crystal	symmetry	method	remark	result
Li$_{2}$YBiTe$_{4}$	P2/m	PET-MAD-S 1.6 (machine-learned potential)	-	G$_{Hill}$ 18.48 GPa; E$_{Hill}$ 46.34 GPa; ν (Hill average) 0.254; longitudinal sound velocity v$_{l}$ (polycrystalline) 3.103 km/s; polycrystalline transverse sound velocity 1.782 km/s; θ$_{D}$^el 191.1 K
Mg$_{2}$AlSn	I4/mmm	PET-MAD-S 1.6 (machine-learned potential)	-	G$_{Hill}$ 24.79 GPa; E$_{Hill}$ 64.20 GPa; elastic stiffness constant C$_{11}$ 84.97 GPa; elastic stiffness constant C$_{12}$ 40.87 GPa; elastic stiffness constant C$_{13}$ 28.69 GPa; elastic stiffness constant C$_{33}$ 102.8 GPa
RaTe$_{3}$	P-42$_{1}$m	PET-MAD-S 1.6 (machine-learned potential)	doubtful: it relaxed to a cell whose proportions differ from the given one's by over 8%	G$_{Hill}$ 14.80 GPa; E$_{Hill}$ 37.24 GPa; elastic stiffness constant C$_{11}$ 44.99 GPa; elastic stiffness constant C$_{12}$ 19.81 GPa; elastic stiffness constant C$_{13}$ 16.48 GPa; elastic stiffness constant C$_{33}$ 36.91 GPa
Pd3MgO6	Cmmm	PET-OMat-S (machine-learned potential)	-	G$_{Hill}$ 69.43 GPa; E$_{Hill}$ 183.1 GPa; ν (Hill average) 0.318; longitudinal sound velocity v$_{l}$ (polycrystalline) 6.350 km/s; polycrystalline transverse sound velocity 3.279 km/s; θ$_{D}$^el 487.0 K